Simulation summary

At the GGA-PBE level, a sheet of Si3C5 (-1.6% biaxial strain in its plane) shows an E(ε) − E(0) of 9.349 meV/atom and a mean in-plane 2D stress (positive = tensile) of -4.863 N/m.
According to GGA-PBEsol, K2AuAs (Cmcm) (-2% biaxial strain in the (001) plane) has an E(ε) − E(0) of 3.753 meV/atom and a mean in-plane stress σ$_∥$ (positive = tensile) of -1.052 GPa.
According to SevenNet-l3i5 (machine-learned potential), MgSc6HfO12 (C2) (-1.5% biaxial strain in the (001) plane) has an E(ε) − E(0) of 3.236 meV/atom and a mean in-plane stress σ$_∥$ (positive = tensile) of -2.333 GPa.
At the GGA-PBEsol level, SnSi2Ge3 (Imm2) (-3% uniaxial strain along [010]) shows an E(ε) − E(0) of 8.644 meV/atom and an applied uniaxial stress (σ > 0 for tension) of -3.923 GPa.
According to PET-MAD-S 1.6 (machine-learned potential), HfZr2V2N5 (R-3m) (+4.5% biaxial strain in the (11-20) plane, other dimensions held) has an E(ε) − E(0) of 72.80 meV/atom and a mean in-plane stress σ$_∥$ (positive = tensile) of 21.83 GPa.
According to MACE-MPA-0 (machine-learned potential), an isolated sheet of TiSeTe (ε$_{xx}$ = +2%, other strain components zero, x ∥ shortest lattice vector) has an E(ε) − E(0) of 2.648 meV/atom and a uniaxial stress (tension positive) of 1.077 N/m.
At the GFN1-xTB (tight binding) level, cubic Si$_5$Ge$_3$ (P$\bar{4}$3m) (under biaxial strain of -2.4% in the (111) plane) shows an E(ε) − E(0) of 14.16 meV/atom and a mean in-plane stress σ$_∥$ (positive = tensile) of -4.250 GPa.
At the GGA-PBEsol level, MgCdSn2O6 (Pmn21) (+0.75% biaxial strain in the (001) plane) shows an E(ε) − E(0) of 1.048 meV/atom and a mean in-plane stress σ$_∥$ (positive = tensile) of 2.175 GPa.